Simulation summary

We ran RPBE on interstitial O at the Σ5 (310)[001] symmetric tilt grain boundary in bcc Mo (1 O atom per 0.31 nm² of GB, loaded normal to the GB at 0 K, lateral dimensions fixed, 52-site bicrystal, minimum width 5.2 Å, GB spacing 13 Å, strain relative to the clean bicrystal length, tension positive) and found that its normal stress (at 0% strain) is -3.4 GPa, its normal stress (at 3% strain) is 7.5 GPa, its normal stress (at 6% strain) is 13.8 GPa, its normal stress (at 9% strain) is 16.9 GPa, its normal stress (at 12% strain) is 20.9 GPa and its normal stress (at 13.5% strain) is 22.2 GPa.
When the product complex of the gas-phase protolysis Hf(N(CH3)2)3Cp + N2H4 → Hf(N(CH3)2)2(NH2NH)Cp + HN(CH3)2 (S = 0) is calculated with PBE0-D3(BJ)//ωB97X-D3(BJ) (remark: not checked against measurements), the enthalpy at 298 K relative to the separated reactants is -51.6 kJ/mol.
We ran r2SCAN meta-GGA on chlorine incorporated in place of oxygen in an amorphous oxide of In, Ga and Zn in the atomic ratio 5:1:3 (fourfold O site in the pristine host, with Zn at 2.10 Å and In at 2.10, 2.12 and 2.33 Å) (remark: a learned potential made the glass; not checked against measurements; one site in one model; includes a lasting rearrangement of the glass) and found that its Fermi level, counted upwards from the conduction band minimum, at which the ion takes two electrons and parts into a neutral O vacancy and a distant ion (charge +1) is 1.15 eV.
When the ligand transfer F* + HCl → Cl* + HF, which hands Cl to a top In atom (originally bonded to 3 O and 3 F) on fluorinated bixbyite In2O3(111), F areal density 3.4 × 10¹⁴ cm⁻² (1.78 nm^2 surface supercell) is calculated with HSE06-D3(BJ)//r2SCAN+rVV10 (remark: r2SCAN+rVV10 missed its lab check on barriers; a barrierless path may exist; the reagent may bind far more strongly at the surface's O), the activation barrier (from the adsorbed state) is 0.34 eV and the overall barrier (largest rise from any state to a later one, desorption included) is 1.00 eV.